Calculated properties

formula & case & functional & remark & result \\
\hline
the reaction CH3O* → CH3* + O* on Si-terminated tetragonal MoSi2(112) & - & rev-vdW-DF2 & - & d$_{TS}$(C-O), breaking bond 2.27 Å; modulus of the imaginary harmonic frequency of the transition structure on a rigid slab 257 1/cm; Bader charge on the adsorbate in the transition state (net) -1.39 e; zero-point energy contribution to the forward activation barrier -0.16 eV \\
HCOOH(a) → HCO(a) + OH(a) on the molybdenum (321) surface & - & rev-vdW-DF2 & - & d$_{TS}$(C-O), breaking bond 1.73 Å; modulus of the imaginary harmonic frequency of the transition structure on a rigid slab 285 1/cm; Bader charge on the adsorbate in the transition state (net) -1.07 e; zero-point energy contribution to the forward activation barrier -0.07 eV \\
elementary step CH$_{3}$C(C)O* + * → CH$_{3}$CC* + O* on Cu(111) & - & rev-vdW-DF2 & - & d$_{TS}$(C-O), breaking bond 1.89 Å; modulus of the imaginary harmonic frequency of the transition structure on a rigid slab 439 1/cm; Bader charge on the adsorbate in the transition state (net) -1.19 e; zero-point energy contribution to the forward activation barrier -0.06 eV \\
the reaction CO* → C* + O* on Ir(111) precovered with 3.9 CH per nm² & 1.03 nm² cell & rev-vdW-DF2 & - & d$_{TS}$(C-O), breaking bond 1.93 Å; modulus of the imaginary harmonic frequency of the transition structure on a rigid slab 353 1/cm; Bader charge on the adsorbate in the transition state (net) -0.94 e; zero-point energy contribution to the forward activation barrier -0.08 eV \\
COH* → OH* + C* on Si/Ti-terminated Ti$_{5}$Si$_{3}$(0001) & - & rev-vdW-DF2 & the program warned about an electronic state & d$_{TS}$(C-O), breaking bond 1.91 Å; modulus of the imaginary harmonic frequency of the transition structure on a rigid slab 421 1/cm; zero-point energy contribution to the forward activation barrier -0.07 eV \\